Crystal	Symmetry	Method	Density of states within about 0.4 eV of the Fermi level [states/eV per atom]
ordered WGe0.5Si1.5	P4/nmm	HSE06	0.083